Simulation summary

When an Au(110) substrate with a pseudomorphic W coating is calculated with rev-vdW-DF2 (remark: the same calculation in r2SCAN+rVV10 missed its lab check on wetting), the film growth energy per atom for ML 1 with unstrained bulk metal as the reference (negative sign = wetting) is 2.75 eV, the energy per atom to add ML 2, referenced to strain-free bulk metal is 0.03 eV, the energy per atom to add ML 3, referenced to strain-free bulk metal is -0.07 eV, the Δγ for the first monolayer, bulk-metal reference is 3.65 J/m2, the adsorption energy per atom of the first monolayer, free-atom reference (positive = exothermic) is 5.98 eV and the overlayer-to-subsurface energy difference per atom, E_sub − E_surf, for the first ML capped by one substrate layer is -1.10 eV. When an Mo(110) substrate with a pseudomorphic Cu coating is calculated with DFT-PBEsol (remark: the same calculation in r2SCAN+rVV10 missed its lab check on wetting), the film growth energy per atom for ML 1 with unstrained bulk metal as the reference (negative sign = wetting) is -0.20 eV, the energy per atom to add ML 2, referenced to strain-free bulk metal is 0.14 eV, the energy per atom to add ML 3, referenced to strain-free bulk metal is 0.18 eV, the Δγ for the first monolayer, bulk-metal reference is -0.46 J/m2, the adsorption energy per atom of the first monolayer, free-atom reference (positive = exothermic) is 4.27 eV and the overlayer-to-subsurface energy difference per atom, E_sub − E_surf, for the first ML capped by one substrate layer is 1.09 eV. When pseudomorphic Ir on bare MgO(100) is calculated with r2SCAN+rVV10 (remark: this method missed its lab check on wetting), the film growth energy per atom for ML 1 with unstrained bulk metal as the reference (negative sign = wetting) is 3.38 eV, the energy per atom to add ML 2, referenced to strain-free bulk metal is -0.13 eV, the energy per atom to add ML 3, referenced to strain-free bulk metal is 0.40 eV, the Δγ for the first monolayer, bulk-metal reference is 6.16 J/m2 and the adsorption energy per atom of the first monolayer, free-atom reference (positive = exothermic) is 4.19 eV. We ran RPBE on an Fe(100) substrate with a pseudomorphic Os coating (remark: the same calculation in r2SCAN+rVV10 missed its lab check on wetting) and found that its film growth energy per atom for ML 1 with unstrained bulk metal as the reference (negative sign = wetting) is 0.69 eV, its energy per atom to add ML 2, referenced to strain-free bulk metal is 0.36 eV, its energy per atom to add ML 3, referenced to strain-free bulk metal is 0.26 eV, its Δγ for the first monolayer, bulk-metal reference is 1.35 J/m2, its adsorption energy per atom of the first monolayer, free-atom reference (positive = exothermic) is 6.90 eV and its overlayer-to-subsurface energy difference per atom, E_sub − E_surf, for the first ML capped by one substrate layer is -0.28 eV. We ran RPBE on pseudomorphic Pd on Mg(0001) (remark: the same calculation in r2SCAN+rVV10 missed its lab check on wetting; this method wrongly makes the bulk metal magnetic) and found that its film growth energy per atom for ML 1 with unstrained bulk metal as the reference (negative sign = wetting) is -0.34 eV, its energy per atom to add ML 2, referenced to strain-free bulk metal is 0.51 eV, its energy per atom to add ML 3, referenced to strain-free bulk metal is 0.23 eV and its Δγ for the first monolayer, bulk-metal reference is -0.61 J/m2. We ran rev-vdW-DF2 on pseudomorphic V on Al(111) (remark: the same calculation in r2SCAN+rVV10 missed its lab check on wetting) and found that its film growth energy per atom for ML 1 with unstrained bulk metal as the reference (negative sign = wetting) is 1.03 eV, its energy per atom to add ML 2, referenced to strain-free bulk metal is -0.22 eV, its energy per atom to add ML 3, referenced to strain-free bulk metal is 0.14 eV, its Δγ for the first monolayer, bulk-metal reference is 2.33 J/m2 and its overlayer-to-subsurface energy difference per atom, E_sub − E_surf, for the first ML capped by one substrate layer is -1.13 eV. When an V(110) substrate with a pseudomorphic W coating is calculated with r2SCAN+rVV10 (remark: this method missed its lab check on wetting; the program warned about an electronic state; the slab's magnetism may be an artefact), the film growth energy per atom for ML 1 with unstrained bulk metal as the reference (negative sign = wetting) is 0.21 eV, the Δγ for the first monolayer, bulk-metal reference is 0.55 J/m2 and the adsorption energy per atom of the first monolayer, free-atom reference (positive = exothermic) is 8.14 eV. When an Zn(0001) substrate with a pseudomorphic Al coating is calculated with rev-vdW-DF2 (remark: the same calculation in r2SCAN+rVV10 missed its lab check on wetting), the film growth energy per atom for ML 1 with unstrained bulk metal as the reference (negative sign = wetting) is 0.28 eV, the energy per atom to add ML 2, referenced to strain-free bulk metal is 0.14 eV, the energy per atom to add ML 3, referenced to strain-free bulk metal is 0.13 eV, the Δγ for the first monolayer, bulk-metal reference is 0.75 J/m2, the adsorption energy per atom of the first monolayer, free-atom reference (positive = exothermic) is 3.07 eV and the overlayer-to-subsurface energy difference per atom, E_sub − E_surf, for the first ML capped by one substrate layer is -0.07 eV. When pseudomorphic Ir on Cu(110) is calculated with RPBE (remark: the same calculation in r2SCAN+rVV10 missed its lab check on wetting), the film growth energy per atom for ML 1 with unstrained bulk metal as the reference (negative sign = wetting) is 1.06 eV, the energy per atom to add ML 2, referenced to strain-free bulk metal is -0.15 eV, the energy per atom to add ML 3, referenced to strain-free bulk metal is 0.43 eV, the Δγ for the first monolayer, bulk-metal reference is 1.78 J/m2, the adsorption energy per atom of the first monolayer, free-atom reference (positive = exothermic) is 5.47 eV and the overlayer-to-subsurface energy difference per atom, E_sub − E_surf, for the first ML capped by one substrate layer is -0.64 eV. We ran DFT-PBEsol on an Mo(100) substrate with a pseudomorphic Mg coating (remark: the same calculation in r2SCAN+rVV10 missed its lab check on wetting) and found that its film growth energy per atom for ML 1 with unstrained bulk metal as the reference (negative sign = wetting) is -1.20 eV, its energy per atom to add ML 2, referenced to strain-free bulk metal is 0.04 eV, its energy per atom to add ML 3, referenced to strain-free bulk metal is 0.05 eV, its Δγ for the first monolayer, bulk-metal reference is -1.97 J/m2, its adsorption energy per atom of the first monolayer, free-atom reference (positive = exothermic) is 2.92 eV and its overlayer-to-subsurface energy difference per atom, E_sub − E_surf, for the first ML capped by one substrate layer is 3.04 eV. We ran rev-vdW-DF2 on an Cu(111) substrate with a pseudomorphic V coating (remark: the same calculation in r2SCAN+rVV10 missed its lab check on wetting) and found that its film growth energy per atom for ML 1 with unstrained bulk metal as the reference (negative sign = wetting) is 0.80 eV, its energy per atom to add ML 2, referenced to strain-free bulk metal is 0.02 eV, its energy per atom to add ML 3, referenced to strain-free bulk metal is 0.15 eV, its Δγ for the first monolayer, bulk-metal reference is 2.28 J/m2 and its overlayer-to-subsurface energy difference per atom, E_sub − E_surf, for the first ML capped by one substrate layer is -0.39 eV. We ran r2SCAN+rVV10 on pseudomorphic Zr on Ta(100) (remark: this method missed its lab check on wetting) and found that its film growth energy per atom for ML 1 with unstrained bulk metal as the reference (negative sign = wetting) is -0.84 eV, its energy per atom to add ML 2, referenced to strain-free bulk metal is 0.30 eV, its energy per atom to add ML 3, referenced to strain-free bulk metal is 0.01 eV, its Δγ for the first monolayer, bulk-metal reference is -1.23 J/m2, its adsorption energy per atom of the first monolayer, free-atom reference (positive = exothermic) is 6.79 eV and its overlayer-to-subsurface energy difference per atom, E_sub − E_surf, for the first ML capped by one substrate layer is 1.57 eV. We ran RPBE on an Nb(110) substrate with a pseudomorphic Rh coating (remark: the same calculation in r2SCAN+rVV10 missed its lab check on wetting) and found that its film growth energy per atom for ML 1 with unstrained bulk metal as the reference (negative sign = wetting) is -0.62 eV, its energy per atom to add ML 2, referenced to strain-free bulk metal is 0.64 eV, its energy per atom to add ML 3, referenced to strain-free bulk metal is 0.21 eV, its Δγ for the first monolayer, bulk-metal reference is -1.27 J/m2, its adsorption energy per atom of the first monolayer, free-atom reference (positive = exothermic) is 5.61 eV and its overlayer-to-subsurface energy difference per atom, E_sub − E_surf, for the first ML capped by one substrate layer is 0.30 eV. When an W(110) substrate with a pseudomorphic Al coating is calculated with DFT-PBEsol (remark: the same calculation in r2SCAN+rVV10 missed its lab check on wetting), the film growth energy per atom for ML 1 with unstrained bulk metal as the reference (negative sign = wetting) is -0.89 eV, the energy per atom to add ML 2, referenced to strain-free bulk metal is -0.16 eV, the energy per atom to add ML 3, referenced to strain-free bulk metal is 0.06 eV, the Δγ for the first monolayer, bulk-metal reference is -2.02 J/m2, the adsorption energy per atom of the first monolayer, free-atom reference (positive = exothermic) is 4.70 eV and the overlayer-to-subsurface energy difference per atom, E_sub − E_surf, for the first ML capped by one substrate layer is 1.06 eV. We ran DFT-PBEsol on an epitaxial Zr film lattice-matched in plane to single-layer WS2 (remark: the same calculation in r2SCAN+rVV10 missed its lab check on wetting) and found that its film growth energy per atom for ML 1 with unstrained bulk metal as the reference (negative sign = wetting) is 0.97 eV, its energy per atom to add ML 2, referenced to strain-free bulk metal is -0.20 eV, its energy per atom to add ML 3, referenced to strain-free bulk metal is 0.01 eV, its Δγ for the first monolayer, bulk-metal reference is 1.81 J/m2 and its adsorption energy per atom of the first monolayer, free-atom reference (positive = exothermic) is 5.82 eV. When an Rh(100) substrate with a pseudomorphic Ag coating is calculated with r2SCAN+rVV10 (remark: this method missed its lab check on wetting), the film growth energy per atom for ML 1 with unstrained bulk metal as the reference (negative sign = wetting) is -0.42 eV, the energy per atom to add ML 2, referenced to strain-free bulk metal is 0.03 eV, the energy per atom to add ML 3, referenced to strain-free bulk metal is 0.07 eV, the Δγ for the first monolayer, bulk-metal reference is -0.95 J/m2, the adsorption energy per atom of the first monolayer, free-atom reference (positive = exothermic) is 3.60 eV and the overlayer-to-subsurface energy difference per atom, E_sub − E_surf, for the first ML capped by one substrate layer is 1.03 eV. When an osmium film strained to the in-plane lattice constant of bare ZrN(100) is calculated with rev-vdW-DF2 (remark: the same calculation in r2SCAN+rVV10 missed its lab check on wetting), the film growth energy per atom for ML 1 with unstrained bulk metal as the reference (negative sign = wetting) is 2.48 eV, the energy per atom to add ML 2, referenced to strain-free bulk metal is 0.13 eV, the energy per atom to add ML 3, referenced to strain-free bulk metal is 0.62 eV, the Δγ for the first monolayer, bulk-metal reference is 3.80 J/m2 and the adsorption energy per atom of the first monolayer, free-atom reference (positive = exothermic) is 6.23 eV. We ran r2SCAN+rVV10 on a hafnium film strained to the in-plane lattice constant of bare MgO(100) (remark: this method missed its lab check on wetting) and found that its film growth energy per atom for ML 1 with unstrained bulk metal as the reference (negative sign = wetting) is 1.55 eV, its energy per atom to add ML 2, referenced to strain-free bulk metal is -0.26 eV, its energy per atom to add ML 3, referenced to strain-free bulk metal is 0.17 eV, its Δγ for the first monolayer, bulk-metal reference is 2.82 J/m2 and its adsorption energy per atom of the first monolayer, free-atom reference (positive = exothermic) is 5.14 eV. When an Ni(111) substrate with a pseudomorphic Rh coating is calculated with RPBE (remark: the same calculation in r2SCAN+rVV10 missed its lab check on wetting; the program warned about an electronic state), the film growth energy per atom for ML 1 with unstrained bulk metal as the reference (negative sign = wetting) is 0.28 eV, the Δγ for the first monolayer, bulk-metal reference is 0.81 J/m2 and the adsorption energy per atom of the first monolayer, free-atom reference (positive = exothermic) is 4.71 eV. We ran RPBE on an Re(0001) substrate with a pseudomorphic Nb coating (remark: the same calculation in r2SCAN+rVV10 missed its lab check on wetting) and found that its film growth energy per atom for ML 1 with unstrained bulk metal as the reference (negative sign = wetting) is 0.10 eV, its Δγ for the first monolayer, bulk-metal reference is 0.24 J/m2, its adsorption energy per atom of the first monolayer, free-atom reference (positive = exothermic) is 6.28 eV and its overlayer-to-subsurface energy difference per atom, E_sub − E_surf, for the first ML capped by one substrate layer is 0.33 eV. When pseudomorphic Co on Ir(100) is calculated with DFT-PBEsol (remark: the same calculation in r2SCAN+rVV10 missed its lab check on wetting), the film growth energy per atom for ML 1 with unstrained bulk metal as the reference (negative sign = wetting) is -0.04 eV, the energy per atom to add ML 2, referenced to strain-free bulk metal is 0.11 eV, the energy per atom to add ML 3, referenced to strain-free bulk metal is 0.08 eV, the Δγ for the first monolayer, bulk-metal reference is -0.09 J/m2, the adsorption energy per atom of the first monolayer, free-atom reference (positive = exothermic) is 5.86 eV and the overlayer-to-subsurface energy difference per atom, E_sub − E_surf, for the first ML capped by one substrate layer is 0.19 eV. When pseudomorphic Ru on bare TiN(111), ending in Ti is calculated with rev-vdW-DF2 (remark: the same calculation in r2SCAN+rVV10 missed its lab check on wetting; the slab's magnetism may be an artefact), the film growth energy per atom for ML 1 with unstrained bulk metal as the reference (negative sign = wetting) is -0.16 eV, the energy per atom to add ML 2, referenced to strain-free bulk metal is 0.81 eV, the energy per atom to add ML 3, referenced to strain-free bulk metal is 0.37 eV, the Δγ for the first monolayer, bulk-metal reference is -0.32 J/m2 and the adsorption energy per atom of the first monolayer, free-atom reference (positive = exothermic) is 7.32 eV. When pseudomorphic Nb on clean cubic TaN(100) is calculated with rev-vdW-DF2 (remark: the same calculation in r2SCAN+rVV10 missed its lab check on wetting; depends on the slab's thickness, as the crystal is unstable; a soft, vacancy-free slab, unlike the real crystal; the slab's layers can slide, which moves energies by 0.2 eV), the film growth energy per atom for ML 1 with unstrained bulk metal as the reference (negative sign = wetting) is 0.39 eV, the energy per atom to add ML 2, referenced to strain-free bulk metal is 0.06 eV and the Δγ for the first monolayer, bulk-metal reference is 0.65 J/m2. When pseudomorphic Cu on Au(111) is calculated with r2SCAN+rVV10 (remark: this method missed its lab check on wetting), the film growth energy per atom for ML 1 with unstrained bulk metal as the reference (negative sign = wetting) is 0.49 eV, the energy per atom to add ML 2, referenced to strain-free bulk metal is 0.17 eV, the energy per atom to add ML 3, referenced to strain-free bulk metal is 0.25 eV, the Δγ for the first monolayer, bulk-metal reference is 1.08 J/m2, the adsorption energy per atom of the first monolayer, free-atom reference (positive = exothermic) is 3.65 eV and the overlayer-to-subsurface energy difference per atom, E_sub − E_surf, for the first ML capped by one substrate layer is -0.53 eV.